Crystal; Symmetry; Case; Functional; Remark; Result
amorphous SiO₂ with a surface OH density of 4.1 nm⁻²; -; "band of the bend of OH bonded to Si (the highest in wavenumber of 4 such; one mode per cell) at the reacting site before the step O-H* + Hf(NEtMe)4 → O-Hf(NEtMe)3* + HNEtMe, cell covering 1.5 square nanometres"; PBEsol; "such values missed their lab check in r2SCAN+rVV10; one small patch, and a learned potential made the glass"; harmonic wavenumber 1176 cm⁻¹
wurtzite gallium mononitride; -; P_N-F_N, charge +2, atom: Ga with 2 N at 1.87 Å, 1 P at 2.18 Å and 1 F at 2.24 Å, 2.2 Å from the defect; r²SCAN ΔSCF; such values missed their lab check, which had only other elements; "Ga 2p binding energy shift with respect to the pristine bulk 1.44 eV; initial-state term of ΔEB(Ga 2p) (defective minus perfect crystal) 1.66 eV; final-state contribution to the Ga 2p core-level shift relative to the perfect crystal -0.22 eV"
gaseous Mo(allyl)3; -; name: tris(allyl)molybdenum; binary-encounter-Bethe (BEB) theory on Hartree-Fock orbitals with an ωB97M-V threshold; "not checked against measurements; Hartree-Fock's electronic state may differ from DFT's"; "Maxwellian electron-impact ionization rate coefficient at Te = 2 eV 1.5e-15 m³/s; Maxwellian electron-impact ionization rate coefficient at Te = 3 eV 8.7e-15 m³/s; Maxwellian electron-impact ionization rate coefficient at Te = 5 eV 4.6e-14 m³/s; Maxwellian electron-impact ionization rate coefficient at Te = 10 eV 2.1e-13 m³/s"
6-cation-layer free-standing (100) slab of C2/m θ-Al₂O₃; -; indexed on a 11.8 × 2.9 × 5.6 Å cell, 2×1 cell, with 1 × (O added as a peroxide) on each face per 33 Å² cell; r²SCAN+rVV10; not checked against measurements; "distance between cation planes 1 and 2, counting inward from the surface (average of top and bottom faces) 2.849 Å; distance between cation planes 2 and 3, counting inward from the surface (average of top and bottom faces) 2.841 Å; distance between cation planes 3 and 4, counting inward from the surface (average of top and bottom faces) 2.842 Å"
gaseous Te(SH); -; name: (sulfanyl)tellurium; binary-encounter-Bethe (BEB) theory on Hartree-Fock orbitals with an ωB97M-V threshold; not checked against measurements; "Maxwellian electron-impact ionization rate coefficient at Te = 2 eV 6.7e-16 m³/s; Maxwellian electron-impact ionization rate coefficient at Te = 3 eV 4.2e-15 m³/s; Maxwellian electron-impact ionization rate coefficient at Te = 5 eV 2.1e-14 m³/s; Maxwellian electron-impact ionization rate coefficient at Te = 10 eV 8.7e-14 m³/s"
gaseous ZrCpCl3⁺; -; doublet, cation of: trichloro(cyclopentadienyl)zirconium; ωB97X-D3(BJ); -; "smallest angle at Zr between Cl and a Cp ring centroid 103 deg; maximum Cl–Zr–Cp angle 113 deg"
adsorbed HCHO on the Mo–Si-terminated t-MoSi₂(110) surface (t = tetragonal); -; -; rev-vdW-DF2; -; d(C–O) in the adsorbate 1.45 Å
a-InGaZnO₄ (cooling rate 3 K/ps); -; "Ga atom (bonded to 4 O; 3.58 Å from the defect) at interstitial H (charge -1; as H on metal; nearest metals In at 1.8 Å, Zn at 1.9 Å, Zn at 2.1 Å, Zn at 2.3 Å and In at 3.2 Å)"; HSE06 on r²SCAN geometries; "such values missed their lab check; a learned potential made the glass; usually not the lowest form at this charge; includes a lasting rearrangement of the glass"; ⁷¹Ga quadrupole coupling constant (C_Q) 17.7 MHz
gaseous CoF2; -; 10 Pa in a N₂ background of 100 Pa; unimolecular rate theory on PBE0-D3(BJ); the same calculation in ωB97M-V missed its lab check on main-group rates; "common logarithm of the upper bound to the total one-step unimolecular thermal decomposition rate in s⁻¹ at 100 °C -60.9; common logarithm of the upper bound to the total one-step unimolecular thermal decomposition rate in s⁻¹ at 200 °C -45.7; common logarithm of the upper bound to the total one-step unimolecular thermal decomposition rate in s⁻¹ at 300 °C -35.9; common logarithm of the upper bound to the total one-step unimolecular thermal decomposition rate in s⁻¹ at 400 °C -29.0"
hydrogenated amorphous silicon nitride (a-SiN:H, 20 at.% H, Si₄₄N₆₂H₂₆ supercell); -; reaction Si-H + HF → Si-F + H2 of one molecule with one Si-H bond, evaluated at one typical 1.47 Å bond, with the attacked Si centre forming one Si–H bond (1.47 Å) and three Si–N bonds (1.72, 1.75, 1.85 Å), and the displaced H linked to 1 Si; PBE0-D3(BJ) on r²SCAN+rVV10 geometries; "barely checked against measurements; the glass is a bond-switching model; other bonds change too; probably about 0.2 eV too low, to judge by coupled cluster on molecules"; ΔE‡ relative to the molecule's lowest minimum beside the bond 1.52 eV
interstitial hydrogen near the interface between amorphous HfO₂ and the underlying amorphous InGaZn₄O₇; -; z = 5.8 Å into a-HfO₂ (z = 0 at interface 2), nearest bonded atoms 1 O at q = +1 and 2 Hf at q = -1; TASK; "one site in one model; one charge is only metastable; its depth differs with its charge; the same calculation in HSE06 missed its lab check"; "trap energy ET − EV for the +1/0 transition, with respect to the a-InGaZn₄O₇ valence band 5.30 eV; trap energy ET − EV for the +1/-1 transition, with respect to the a-InGaZn₄O₇ valence band 3.30 eV"
alpha-quartz GeO2; P3121; Sn on Ge's site; HSE06; -; spectral width of the emission at T = 300 K (e⁻ capture, initial q = +1) 0.77 eV
tetragonal vanadium trialuminide (Al₃V); I4/mmm; off-center Cl on the V site, Strukturbericht D0_22; r²SCAN + defect scattering theory; "not checked against measurements; only the initial slope, as a whole at.% may add far less"; "direction-averaged residual resistivity per atomic percent in the dilute limit 169 μΩ cm per at.%; residual resistivity increase per at.% of defects along [100], dilute limit 185 μΩ cm per at.%; residual resistivity increase per at.% of defects along [001], dilute limit 138 μΩ cm per at.%"
regular Si-Si bond near the interface of SiO2 on relaxed Si0.25Ge0.75(001); -; 0.7 Å into the Si0.25Ge0.75 from interface 2, total charge +1, reaction: Si-H-Si → Si-Si + H on a nearby anion; r²SCAN + transition-state theory with a kT/h prefactor; "one path at one site in one model; not checked against measurements"; "log10 of the forward rate constant (s⁻¹) from the ZPE-corrected barrier at 125 °C -10.2; log10 of the forward rate constant (s⁻¹) from the ZPE-corrected barrier at 400 °C -0.5"
one platinum atom incorporated on the titanium sublattice of C54-type TiSi₂ at 4.7 Å below the silicon-terminated (111) face; -; unit cell with a < b < c; BEEF-vdW on rescaled rev-vdW-DF2 geometries; "the same calculation in rev-vdW-DF2 missed its lab check on pure metals; the clean surface is partly reconstructed"; reaction energy ΔE for host + Pt(s) → Pt-substituted host + Ti(s) 1.46 eV
the gas-phase dissociation CaS → Ca + S; -; -; CCSD(T)//ωB97X-D3(BJ); not checked against measurements; bond dissociation energy D_0 3.17 eV
NiAl(110) (clean surface); -; C atom (bonded to 3 H and O) of intact adsorbed MeOH, adsorbate coverage of 1.08 per nm²; RPBE ΔSCF on r²SCAN+rVV10 geometries; its lab check passed, but had no case like this; binding energy Eb of the carbon 1s level with respect to the Fermi energy after calibration to one experimental line 286.79 eV
cubic iridium (Ir); Fm3̄m; free-standing (111) slab, 0.22 nm thick,, 1 ML thick; PBEsol on rescaled r²SCAN geometries; the relaxation wasn't fully converged; "largest atomic moment, m_max 0.90 μB; sum of local magnetic moments per 1-atom cell 0.90 μB"
intermediate in the aqueous cleavage of the Si-Br bond of SiH3-Br by HF2⁻; -; "3 further explicit waters, etchant at 1 mol/L, associative path; at this point: adduct"; B3LYP-D4/C-PCM; -; "Si–Br distance to the leaving group 2.939 Å; Si–F bond distance (new bond) 1.695 Å; angle between the newly bound group and the leaving group at the reaction center 180 deg"
gas-phase dissociative electron attachment e⁻ + Ta(NtBu)H3 → TaH3⁻ + NtBu; -; -; B2GP-PLYP-D3(BJ)//ωB97X-D3(BJ); not checked against measurements; minimum energy thermochemically required for the reaction at 0 K 6.23 eV
the gas-phase reaction InF3(SMe2) → InF3 + Me2S; -; -; PBE0-D3(BJ); this method missed its lab check; "reaction enthalpy for bond cleavage at 298 K 125.5 kJ mol⁻¹; ΔS(298 K, 1 bar) for the reaction 139 J/(mol K)"
O₃ adsorbate on a clean InP(110) substrate; -; associative (non-dissociative) adsorption at 0.68 nm⁻²; r²SCAN+rVV10; at best metastable, as a reacted form is lower in r2SCAN+rVV10; "surface deformation energy 0.81 eV; adsorbate distortion energy 0.44 eV; E_int between the deformed adsorbate and surface -2.79 eV; dispersion component of the adsorption energy from the nonlocal correlation functional -0.17 eV; change in vibrational zero-point energy (ZPE) due to adsorption 0.02 eV; maximum adsorbate vibrational wavenumber (harmonic approximation) 998 cm⁻¹"
amorphous In-Zn oxide (In:Zn = 1:2); -; "O atom (bonded to 1 In and 3 Zn; 3.57 Å from the defect) at interstitial H (charge -1; as H on metal; nearest metals In at 1.9 Å, In at 1.9 Å, In at 3.1 Å, Zn at 3.1 Å and Zn at 3.2 Å)"; r2SCAN; "not checked against measurements; a learned potential made the glass; usually not the lowest form at this charge; without the cell's charged background, about 0.2 eV higher per unit of positive charge; with the core hole its sign may differ"; "initial-state O 1s core-level binding energy shift relative to the O average in the defect-free film -0.22 eV; initial-state O 1s core-level shift (CLS) from the same atom's binding energy in the pristine structure -0.07 eV"
amorphous In-Zn mixed oxide with a molar In-to-Zn ratio of 1:3; -; "O atom (bonded to 4 Zn; 3.19 Å from the defect) at interstitial H (charge -1; as a hydroxyl; nearest metals Zn at 2.2 Å, In at 2.4 Å, Zn at 2.5 Å, In at 2.6 Å and Zn at 2.6 Å)"; r2SCAN; "not checked against measurements; a learned potential made the glass; it may ionize in a larger cell; metals trap two of the electrons, and in HSE06 such forms are almost never as stable as charge +1; includes a lasting rearrangement of the glass; without the cell's charged background, about 0.2 eV higher per unit of positive charge; with the core hole its sign may differ"; "initial-state O 1s core-level binding energy shift relative to the O average in the defect-free film 0.34 eV; initial-state O 1s core-level shift (CLS) from the same atom's binding energy in the pristine structure 0.02 eV"
solid Rh(C15H21Si) (C15H21Si has SMILES CC1=C(C)C(C[Si](C)(C)c2ccc[cH-]2)=C1C); -; hypothetical molecular crystal isostructural with its cobalt counterpart, space group P1̄, 4 formula units per primitive cell; rev-vdW-DF2; "this method missed its lab check on differences between like compounds; this functional's sublimation energies depend on the pseudopotentials"; "energy of sublimation in the static-lattice approximation 105.9 kJ mol⁻¹; ΔH_sub(298 K) estimated as ΔE_static − 2RT 101.0 kJ mol⁻¹; static sublimation energy without molecular relaxation 108.0 kJ mol⁻¹; energy change upon gas-phase geometry optimization of a molecule extracted from the crystal -2.1 kJ mol⁻¹"
conversion of CH₃C(O)OOH and Ge(OH)₂(SiH₃)₂ to CH₃COOH and Ge(OH)₂(SiH₃)(OSiH₃) in an aqueous medium; -; undissociated species, c = 1 mol/L, pure H2O as implicit solvent only; PBE0-D3(BJ)/SMD//B3LYP-D4; checked against only a few measurements; Gibbs free energy of reaction at 25 °C -435.8 kJ mol⁻¹
amorphous In-Ga oxide (In:Ga = 1:2); -; "O atom (bonded to 2 In and 1 Ga; 3.65 Å from the defect) at interstitial H (charge -1; as a hydroxyl; nearest metals Ga at 2.5 Å, In at 2.6 Å, Ga at 2.7 Å, In at 2.7 Å and In at 3.5 Å)"; r2SCAN; "such values missed their lab check; a learned potential made the glass; metals trap two of the electrons, and in HSE06 such forms are almost never as stable as charge +1; includes a lasting rearrangement of the glass"; "oxygen-17 quadrupolar coupling C_Q 4.35 MHz; electric-field-gradient (EFG) asymmetry η 0.69"
orthorhombic strontium calcium indium germanide (SrCa₂In₂Ge); Cmcm; crystal structure from r²SCAN, cell edges a, b, c in order of increasing length; r²SCAN + SOC + Boltzmann transport with a constant mean free path; "the same calculation in r2SCAN missed its lab check; so anisotropic that a polycrystal's value can lie far from the mean"; "ordinary RH (B ∥ a, B → 0, 295 K) 55.0 ×10⁻¹⁰ m³/C; weak-field ordinary Hall coefficient at 295 K with the magnetic field along the b axis -3.42 ×10⁻¹⁰ m³/C; low-field ordinary Hall coefficient RH at 295 K for B ∥ c -6.97 ×10⁻¹⁰ m³/C; directional mean of the ordinary Hall coefficient for ωcτ ≪ 1 at 295 K (RH < 0 for electrons) 14.9 ×10⁻¹⁰ m³/C"
V_O with added F near the a-Al₂O₃/a-InGaZn₄O₇ interface; -; within non-crystalline Al₂O₃, 1.9 Å from interface no. 1; r2SCAN; "one site in one model; shallow levels aren't counted"; equilibrium charge state over the entire bandgap of amorphous InGaZn₄O₇ 1 e
gaseous TaClBr4; -; name: tetrabromochlorotantalum; r²SCAN-D4//ωB97X-D3(BJ); not checked against measurements; "vertical IP 9.68 eV; IE_ad (rearranged cation structure) 9.20 eV; E(neutral) − E(anion) with both at the neutral equilibrium geometry 2.26 eV; AEA 2.54 eV; vertical detachment energy of the anion 2.68 eV"
near-interface Si dangling bond with one Si–Si and two Si–O back bonds in a stack of SiO₂ on Si₀.₇₅Ge₀.₂₅(110) coherently strained to Si; -; 1.4 Å into the amorphous SiO2 from interface 1, total charge 0, reaction: Si• + H2O → Si-OH + H; r²SCAN+rVV10; "one path at one site in one model; the released atom ends up bonded, not free; an end point may not be fully relaxed; the path dips below its start; not checked against measurements"; initial-state energy relative to the isolated neutral dangling bond and gas-phase H₂O -0.50 eV
O-precovered Ru(0001) (0.25 ML, hcp sites, 2×2); -; O atom (bonded to 3 Ru of the surface) of reacted O3 (split into O (on Ru) and O2 (on Ru)), adsorbate coverage of 0.99 per nm²; PBEsol ΔSCF on r²SCAN+rVV10 geometries; "not checked against measurements; other products may be lower"; O 1s binding energy shift relative to O bonded to O in gas-phase O₃, after adding the work function of the adsorbate-free surface -6.11 eV